Calculated properties

SrLaRu2Pb2 (space group P4mm), on the lattice of SrLaRu2Ge2; r²SCAN; electronic density of states near the Fermi level (within about 0.2 eV) 0.857 states/eV per atom
LaY4 (space group I4/m); HSE; electronic density of states near the Fermi level (within about 0.2 eV) 1.409 states/eV per atom; G_Hill 17.37 GPa; Young's modulus (Voigt–Reuss–Hill average) 44.74 GPa; relative energy E_rel (reference: R-3m structure) 7.91 meV atom⁻¹; Poisson's ratio from the Hill-averaged bulk and shear moduli 0.288; polycrystalline longitudinal elastic wave velocity vl 3.502 km s⁻¹
VRuCu2 (space group P4/mmm); GGA-PBEsol; electronic density of states near the Fermi level (within about 0.2 eV) 0.767 states/eV per atom; ⟨vF⟩ 2.944 10⁵ m/s; G_Hill 75.72 GPa; Young's modulus (Voigt–Reuss–Hill average) 203.8 GPa; elastic stiffness coefficient c11 286.1 GPa; elastic stiffness coefficient c12 237.5 GPa
TiNb2Mo (space group Immm); r²SCAN; electronic density of states near the Fermi level (within about 0.2 eV) 1.131 states/eV per atom; ⟨vF⟩ 3.940 10⁵ m/s